| Crystal | Space group | Case | Functional | Remark | Result |
|---|---|---|---|---|---|
| Al₂ZnCuAu₂Ti₂ | P4̄m2, no. 115 | on the lattice of Sc2Au2CuZnAl2 | r2SCAN | - | mean distance to the closest neighbouring atom 2.759 Å; average nearest-neighbor distance at the 8-coordinate Ti site 2.776 Å |
| YScO₂ | R3̄m, no. 166 | on the lattice of LaYO2 | PBEsol | - | mean distance to the closest neighbouring atom 2.284 Å; average nearest-neighbor distance at the 6-coordinate Sc site 2.412 Å |
| β-WP₂ | - | +2% biaxial strain in the (001) plane, other dimensions held | r2SCAN | - | mean distance to the closest neighbouring atom 2.291 Å; shortest P–neighbor distance in the first coordination shell 2.177 Å; maximum distance from P to its first-shell neighbors 2.177 Å |
| Al₄GaAs₄Sb | Imm2, no. 44 | on the lattice of InAl4As4Sb | r2SCAN | - | mean distance to the closest neighbouring atom 2.524 Å; average nearest-neighbor distance at the 4-coordinate Ga site 2.515 Å |
| MoCdF₆ | R3̄, no. 148 | - | r2SCAN | - | mean distance to the closest neighbouring atom 1.994 Å; c lattice constant 15.00 Å; average nearest-neighbor distance at the 6-coordinate Cd site 2.228 Å |
| Ga₂O₃ | R3̄, no. 148 | on the lattice of Al2O3 | r2SCAN | - | mean distance to the closest neighbouring atom 1.839 Å; average nearest-neighbor distance at the 6-coordinate Ga site 1.940 Å |
| Mg₃PBr₃ | Pm, no. 6 | on the lattice of Mg3PCl3 | r2SCAN | - | mean distance to the closest neighbouring atom 2.470 Å; mean distance between the Br site and its first-shell neighbors 2.588 Å |
| Cu₂AgBr₄ | I4̄, no. 82 | on the lattice of AgCu2I4 | r2SCAN | - | mean distance to the closest neighbouring atom 2.509 Å; average nearest-neighbor distance at the 3-coordinate Br site 2.570 Å |
| Al₃GaInAs₅ | R3m, no. 160 | on the lattice of InGaAl3P5 | r2SCAN | - | mean distance to the closest neighbouring atom 2.385 Å; average nearest-neighbor distance at the 4-coordinate As site 2.409 Å |
| AlNiFeTa | F4̄3m, no. 216 | on the lattice of TaFeIrAl | r2SCAN | - | mean distance to the closest neighbouring atom 2.640 Å; average nearest-neighbor distance at the 8-coordinate Ni site 2.640 Å |
| orthorhombic Sb₂S₃ | - | +4.5% biaxial strain in the (001) plane, other dimensions held | r2SCAN+D3(BJ) | - | mean distance to the closest neighbouring atom 2.503 Å; shortest Sb–neighbor distance in the first coordination shell 2.452 Å; maximum distance from Sb to its first-shell neighbors 2.875 Å |
| BaCdCO3F2 | P63/m | on the lattice of BaZnCO3F2 | r2SCAN | - | mean distance to the closest neighbouring atom 1.804 Å; average nearest-neighbor distance at the 5-coordinate Cd site 2.251 Å |
| Sn2GeSi | P-4m2 | -1.5% biaxial strain in the (001) plane, other dimensions held | r2SCAN | - | mean distance to the closest neighbouring atom 2.594 Å; shortest Sn–neighbor distance in the first coordination shell 2.586 Å; maximum distance from Sn to its first-shell neighbors 2.617 Å |
| L12 Co₃Ti | - | -3.6% biaxial strain in the (111) plane, other dimensions held | r2SCAN | doubtful | mean distance to the closest neighbouring atom 2.444 Å; shortest Ti–neighbor distance in the first coordination shell 2.444 Å; maximum distance from Ti to its first-shell neighbors 2.506 Å |
| AlInZrHf | P4mm, no. 99 | on the lattice of HfTiInAl | r2SCAN | - | mean distance to the closest neighbouring atom 2.898 Å; average nearest-neighbor distance at the 12-coordinate Zr site 2.992 Å |
| VO₂ | Fm3̄m, no. 225 | on the lattice of CrO2 | r2SCAN | - | mean distance to the closest neighbouring atom 2.023 Å; average nearest-neighbor distance at the 8-coordinate V site 2.023 Å |